Computed values

m-hafnia, Nᵢ–Ti(Hf) pair, M_tot = 1 μ_B at q = -2, M_tot = 0 μ_B at q = -3, metastable state at q = -2; HSE06 (remark: one charge is never the lowest (negative U); the same atoms are lower as another defect; the host also self-traps holes; from an extrapolated curve; such barriers missed their lab check, and real ones can be far lower); classical hole-capture energy barrier from the crossing of the configuration-coordinate curves, initial charge -3: 0.22 eV
hexagonal lanthana [P3̄m1, trigonal], Sr(La) center, total spin moment of 2 μB in the +1 charge state and 1 μB in the 0 charge state; HSE06 (remark: the same atoms are lower as another defect; the host also self-traps holes; from an extrapolated curve; such barriers missed their lab check, and real ones can be far lower); classical hole-capture energy barrier from the crossing of the configuration-coordinate curves, initial charge 0: 0.09 eV; Marcus barrier for hole capture in charge state 0: 0.10 eV
β-gallium(III) oxide, Hᵢ–Li(Ga) pair, 4-coordinate Ga site, mean Ga–O bond length 1.84 Å, spin-only moments 1 μB (charge 0) and 0 μB (charge -1); HISS (remark: such barriers missed their lab check, and real ones can be far lower); classical activation energy for electron capture at charge 0, from the CC diagram: 0.59 eV; non-radiative electron-capture barrier by Marcus theory, starting from charge state 0: 0.70 eV
ordered Hf₀.₅Zr₀.₅O₂ [Pc, monoclinic], V(O)–Si(Hf) pair, O position, neighbour shell 2 Hf + 1 Zr averaging 2.11 Å, spin moment 0 μB at q = +2, 1 μB at q = +1; r2SCAN (remark: one charge is never the lowest (negative U); from an extrapolated curve; such barriers missed their lab check, and real ones can be far lower); classical activation energy for electron capture at charge +2, from the CC diagram: 0.00 eV; non-radiative electron-capture barrier by Marcus theory, starting from charge state +2: 0.00 eV
cubic yttria [Ia3̄, cubic], Ni(Y) center, 6-coordinate Y site, mean Y–O bond length 2.28 Å, spin-only moments 0 μB (charge +1) and 1 μB (charge 0); DD-r2SCAN (remark: the host also self-traps holes; from an extrapolated curve; such barriers missed their lab check, and real ones can be far lower); classical hole-capture energy barrier from the crossing of the configuration-coordinate curves, initial charge 0: 0.05 eV
β-silicon nitride, Si(N)–Al(Si) pair, 3-coordinate N site, mean N–Si bond length 1.73 Å, spin-only moments 1 μB (charge +1) and 0 μB (charge 0); DD-r2SCAN (remark: one charge is never the lowest (negative U); the pair isn't bound at some charges; such barriers missed their lab check, and real ones can be far lower); classical hole-capture energy barrier from the crossing of the configuration-coordinate curves, initial charge 0: 0.80 eV; Marcus barrier for hole capture in charge state 0: 0.40 eV
C [Fd-3m], Na on C's site, net spin 1 μB at charge -2 and 0 μB at charge -3; HSE06 (remark: an unsure charge correction; such barriers missed their lab check, and real ones can be far lower); classical activation energy for electron capture at charge -2, from the CC diagram: 0.93 eV; non-radiative electron-capture barrier by Marcus theory, starting from charge state -2: 0.35 eV
w-aluminum nitride, Pt(Al) center, total spin moment of 2 μB in the +1 charge state and 3 μB in the 0 charge state; HISS (remark: from an extrapolated curve; such barriers missed their lab check, and real ones can be far lower); classical hole-capture energy barrier from the crossing of the configuration-coordinate curves, initial charge 0: 0.53 eV
rutile titania [P4₂/mnm, tetragonal], Fe(Ti) center, total spin moment of 4 μB in the +2 charge state and 3 μB in the +1 charge state; DD-r2SCAN (remark: one charge is never the lowest (negative U); the spin is unsure; depends on the cell's size; such barriers missed their lab check, and real ones can be far lower); classical activation energy for electron capture at charge +2, from the CC diagram: 1.13 eV
alpha-aluminum oxide [R3̄c, rhombohedral], Hᵢ–Zn(Al) pair, M_tot = 0 μ_B at q = 0, M_tot = 1 μ_B at q = -1, metastable state at q = 0; r2SCAN (remark: one charge is never the lowest (negative U); one vibration describes it poorly; from an extrapolated curve; such barriers missed their lab check, and real ones can be far lower); classical activation energy for electron capture at charge 0, from the CC diagram: 0.48 eV; non-radiative electron-capture barrier by Marcus theory, starting from charge state 0: 0.23 eV
wurtzite gallium(III) nitride, V(Ga)–Mg(Ga) pair, total spin moment of 1 μB in the +1 charge state and 0 μB in the 0 charge state; r2SCAN (remark: the spin is unsure; from an extrapolated curve; such barriers missed their lab check, and real ones can be far lower); classical hole-capture energy barrier from the crossing of the configuration-coordinate curves, initial charge 0: 0.04 eV
3C-silicon carbide, Siᵢ center, total spin moment of 0 μB in the +4 charge state and 1 μB in the +3 charge state; DD-r2SCAN (remark: from an extrapolated curve; such barriers missed their lab check, and real ones can be far lower); classical activation energy for electron capture at charge +4, from the CC diagram: 1.31 eV; classical hole-capture energy barrier from the crossing of the configuration-coordinate curves, initial charge +3: 1.62 eV
monoclinic ZrO2 [P21/c], As on Zr's site, net spin 0 μB at charge +1 and 1 μB at charge 0; DD-r2SCAN (remark: one charge is never the lowest (negative U); one vibration describes it poorly; the carrier changes its orbital on the way; from an extrapolated curve; such barriers missed their lab check, and real ones can be far lower); classical activation energy for electron capture at charge +1, from the CC diagram: 0.06 eV
diamond cubic Si [Fd-3m], Zn on Si's site next to interstitial C, net spin 0 μB at charge 0 and 1 μB at charge -1, in a metastable form at charge -1; r2SCAN (remark: it has rearranged away from the named sites; the same atoms are lower as another defect; one charge would lose its carrier to a band; from an extrapolated curve; such barriers missed their lab check, and real ones can be far lower); classical activation energy for electron capture at charge 0, from the CC diagram: 0.09 eV
zincblende aluminum arsenide, Al(As) center, total spin moment of 2 μB in the +2 charge state and 3 μB in the +1 charge state; r2SCAN (remark: one charge is never the lowest (negative U); one charge would lose its carrier to a band; from an extrapolated curve; such barriers missed their lab check, and real ones can be far lower); classical activation energy for electron capture at charge +2, from the CC diagram: 0.72 eV
germanium-I, N(Ge)–Al(Ge) pair, total spin moment of 1 μB in the -1 charge state and 0 μB in the -2 charge state; r2SCAN (remark: one charge is never the lowest (negative U); the carrier changes its orbital on the way; such barriers missed their lab check, and real ones can be far lower); classical activation energy for electron capture at charge -1, from the CC diagram: 0.03 eV; non-radiative electron-capture barrier by Marcus theory, starting from charge state -1: 0.02 eV; Marcus barrier for hole capture in charge state -2: 0.02 eV
cassiterite (stannic oxide), Ir(Sn) center, total spin moment of 2 μB in the +1 charge state and 1 μB in the 0 charge state; r2SCAN (remark: such barriers missed their lab check, and real ones can be far lower); classical activation energy for electron capture at charge +1, from the CC diagram: 0.00 eV; non-radiative electron-capture barrier by Marcus theory, starting from charge state +1: 0.00 eV; classical hole-capture energy barrier from the crossing of the configuration-coordinate curves, initial charge 0: 0.11 eV; Marcus barrier for hole capture in charge state 0: 0.11 eV
wurtzite BeO [P63mc], F on O's site, net spin 1 μB at charge -2 and 0 μB at charge -3, in a metastable form at charge -3; r2SCAN (remark: one charge is never the lowest (negative U); such barriers missed their lab check, and real ones can be far lower); classical activation energy for electron capture at charge -2, from the CC diagram: 0.37 eV; non-radiative electron-capture barrier by Marcus theory, starting from charge state -2: 0.30 eV
zincblende zinc telluride, Cu(Zn) center, total spin moment of 1 μB in the 0 charge state and 0 μB in the -1 charge state; HSE06 (remark: from an extrapolated curve; such barriers missed their lab check, and real ones can be far lower); classical hole-capture energy barrier from the crossing of the configuration-coordinate curves, initial charge -1: 0.06 eV; Marcus barrier for hole capture in charge state -1: 0.04 eV
alpha-quartz silicon dioxide [P3₂21, trigonal], Sn(Si)–S(O) pair, total spin moment of 0 μB in the 0 charge state and 1 μB in the -1 charge state; HSE06 (remark: one vibration describes it poorly; such barriers missed their lab check, and real ones can be far lower); classical activation energy for electron capture at charge 0, from the CC diagram: 0.00 eV; non-radiative electron-capture barrier by Marcus theory, starting from charge state 0: 0.00 eV
sinoite (disilicon dinitride oxide), N(O) center, M_tot = 2 μ_B at q = +1, M_tot = 1 μ_B at q = 0, metastable state at q = 0; HSE06 (remark: the carrier changes its orbital on the way; such barriers missed their lab check, and real ones can be far lower); classical hole-capture energy barrier from the crossing of the configuration-coordinate curves, initial charge 0: 0.09 eV
bixbyite indium(III) oxide [Ia3̄, cubic], Se(O) center, total spin moment of 0 μB in the +2 charge state and 1 μB in the +1 charge state; r2SCAN (remark: one charge is never the lowest (negative U); the host also self-traps holes; such barriers missed their lab check, and real ones can be far lower); classical hole-capture energy barrier from the crossing of the configuration-coordinate curves, initial charge +1: 0.04 eV
zincblende gallium(III) phosphide [F4̄3m, cubic], Cl(P) center, total spin moment of 1 μB in the +1 charge state and 0 μB in the 0 charge state; HSE06 (remark: one charge is never the lowest (negative U); one vibration describes it poorly; from an extrapolated curve; such barriers missed their lab check, and real ones can be far lower); classical hole-capture energy barrier from the crossing of the configuration-coordinate curves, initial charge 0: 0.00 eV
zincblende gallium(III) arsenide, Cᵢ center, total spin moment of 2 μB in the 0 charge state and 1 μB in the -1 charge state; r2SCAN (remark: the spin is unsure; one vibration describes it poorly; such barriers missed their lab check, and real ones can be far lower); classical activation energy for electron capture at charge 0, from the CC diagram: 0.07 eV; non-radiative electron-capture barrier by Marcus theory, starting from charge state 0: 0.05 eV